Computed values

Crystal	Theory	Result
phosphorus incorporated in the film on the silicon site surrounded by 6 titanium and 1 silicon atoms (site 13) in sample 8 of silicon contacted with amorphous Ti0.50Si0.50	a tunnelling model on HSE06 + SOC	log10(contact resistivity in ohm-cm²) -9.01
a Σ17(530) grain boundary in Cu with S in hole 1	PET-MAD (a learned potential, grain ang: 16, relaxed ang: 12)	segregation energy normalised per defect -0.752 eV; grain boundary formation energy 0.583 J m-2; grain-boundary free volume 0.626 Å
Mo Σ11(113) grain boundary with C at interstitial site 2	LDA (CP2K, on a learned potential's structure)	specific resistance AR 1.019 fΩ m²
In substituting for Si in atomic layer 1 of the interface between amorphous Ti0.50Si0.50 and Si (site 1, coordinated by 3 Ti and 3 Si, sample 11)	DFT-r2SCAN	volume expansion caused by the dopant 7.42 Å³; post-dopant-removal residual energy 0.00091 eV; magnitude of the volume change remaining once the dopant is removed 0.13 Å³
O2 on Os_ML/Ni(111) (ε = +8%, θ_O = 3/4 ML)	PET-MAD (a learned potential)	E_act (O2 diss.) 0.00 eV; dissociative ΔE_ads of O2 -4.58 eV
second atomic structure of the Σ = 27 (115) copper grain boundary	DFT-r2SCAN	grain-boundary free volume 0.330 Å; specific resistance AR 0.1029 fΩ m²
GaCl insertion step at the H3Si–AsH2 bond	r²SCAN (Psi4)	well depth of the reactant complex 13.15 kJ/mol; ΔE_rxn -44.25 kJ/mol
W Σ3(112) with Si_W at the tight GB site (2× cell)	r²SCAN (VASP, on a learned potential's structure, grain ang: 15, mesh ang: 45)	segregation energy normalised per defect -0.369 eV; grain boundary formation energy 0.609 J m-2
oxygen on +2%-strained Ni_ML/Zn/Co(0001)	BEEF-vdW (VASP, free layers: 2, k points: 12, layers: 4)	adsorption energy of oxygen at a coverage of 1/4 ML -2.20 eV; differential O adsorption energy from 1/4 to 1/2 ML -1.34 eV; O adsorption energy (θ = 1/2 → 1 ML) 0.213 eV; work function at 1/4 ML relative to the clean surface 0.75 eV; ν(O–surface) at 1/4 ML coverage 469 cm⁻¹
As for Si in plane 2 (site 1, with 1 Ge and 3 Si as neighbours) at a contact of amorphous Ti0.50(Si,Ge)0.50 on Si0.5Ge0.5, sample 1	r²SCAN (VASP, relaxed)	E_seg (bulk → site) -0.586 eV; change in electron barrier height (ΔΦ_B,n) -0.322 eV; volume expansion caused by the dopant 4.10 Å³
Σ13(320) Mo grain boundary with C substituted at the loose site and S at the tight site	PET-MAD (a learned potential)	segregation energy normalised per defect -1.66 eV; grain boundary formation energy 0.203 J m-2; grain-boundary free volume 0.770 Å
Sb jump between two O neighbors of Si⁴⁺ in amorphous SiO2 (structure A, around site 1, Si-O-Si = 119° and 138°)	PET-MAD (a learned potential)	site energy difference (final site minus initial site) -0.0846 eV; E_m 0.355 eV
O on Mo(110) under +1% strain	r²SCAN (VASP, four layers)	adsorption energy of oxygen at a coverage of 1/4 ML -4.46 eV; differential O adsorption energy from 1/4 to 1/2 ML -4.18 eV; work function at 1/4 ML relative to the clean surface -0.03 eV
a-Ti0.50Si0.50/Si interface model 21 with Sb_Si in plane 1 (site 1, 4 Si in the first shell)	PET-MAD (a learned potential, unrelaxed)	E_seg (bulk → site) -0.113 eV
O on Pt/Ir/Pt(111) (ε = -2.5%)	PET-MAD (a learned potential)	adsorption energy of oxygen at a coverage of 1/4 ML -2.01 eV; differential O adsorption energy from 1/4 to 1/2 ML -1.25 eV; O adsorption energy (θ = 1/2 → 1 ML) 0.0729 eV; ν(O–surface) at 1/4 ML coverage 482 cm⁻¹
Σ11(113) grain boundary in Cu with C at interstitial site 1 (4-fold supercell)	PET-MAD (a learned potential, grain ang: 16, relaxed ang: 12)	segregation energy normalised per defect -0.712 eV; grain boundary formation energy 0.0762 J m-2; grain-boundary free volume 0.194 Å
O2 on the clean (111) surface of rhodium	BEEF-vdW (VASP, free layers: 2, layers: 4)	E_act (O2 diss.) 0.00 eV; dissociative ΔE_ads of O2 -3.65 eV; work function of the surface before the arrival of O2 5.37 eV
oxygen adsorbed on Ru(0001) after dosing 3 L O2 at 400 K	the mean of r²SCAN and BEEF-vdW	ΔE_ads for the last O atoms to adsorb -2.85 eV; average E_ads of O -2.84 eV
a-Co0.50Si0.50/Si interface model 1 with Al_Si in plane 4 (site 1, 4 Si in the first shell)	HSE06 + SOC	E_seg (bulk → site) -0.401 eV; change in electron barrier height (ΔΦ_B,n) 0.436 eV
P(NH2) insertion step at the H3Si–SiH3 bond	OrbMol (a learned potential, on PBE0 structures)	barrier to insertion 13.31 kJ/mol; ΔE_rxn -215.64 kJ/mol; singlet–triplet gap of the inserting species 3.10 kJ/mol
boron incorporated in the film on the silicon site surrounded by 7 titanium and 2 silicon atoms (site 11) in sample 7 of silicon contacted with amorphous Ti0.50Si0.50	HSE06 + SOC	E_seg (bulk → site) -0.596 eV; change in electron barrier height (ΔΦ_B,n) -0.00306 eV
substitutional Sn on Si site 1 (4 Si neighbors) in the film of the amorphous Ti0.33Si0.67/Si contact (sample 3)	a tunnelling model on r²SCAN (VASP, relaxed, force limit: 0.01, spin orbit: False)	log10(contact resistivity in ohm-cm²) -9.01
O/Ni(1 ML)/V(110) (ε = -4%)	PET-MAD (a learned potential)	adsorption energy of oxygen at a coverage of 1/4 ML -3.20 eV; differential O adsorption energy from 1/4 to 1/2 ML -2.07 eV; O adsorption energy (θ = 1/2 → 1 ML) -1.10 eV; ν(O–surface) at 1/4 ML coverage 268 cm⁻¹
In for Ge in plane 2 (site 3, with 2 Ge and 2 Si as neighbours) at a contact of amorphous Ti0.50(Si,Ge)0.50 on Si0.5Ge0.5, sample 19	r²SCAN (our DFT code, unrelaxed, spin orbit: False)	E_seg (bulk → site) -0.708 eV; change in electron barrier height (ΔΦ_B,n) 0.310 eV